Simulation summary

Compound, Case, Theory, Remark, Initial-state oxygen 1s core-electron binding energy minus its mean value in the film without defects [eV], Initial-state O 1s core-level binding energy shift relative to the same atom in the defect-free structure [eV]
a-InGaZnO₄ obtained at a quenching rate of 270 K ps⁻¹, "O atom (neighbours In at 2.03 Å (which has 5 O), In at 2.07 Å (5 O), In at 2.10 Å (6 O); 2.58 Å from the defect) at an O vacancy holding one H (charge +1; as H on metal; the missing O was bonded to 1 In and 3 Zn; nearest metals Zn at 1.9 Å, Zn at 2.3 Å, In at 2.6 Å, Zn at 2.9 Å and Ga at 3.2 Å)", r2SCAN, "not checked against measurements; a learned potential made the glass; includes a lasting rearrangement of the glass; without the cell's charged background, about 0.2 eV higher per unit of positive charge; with the core hole its sign may differ", -0.53, -1.16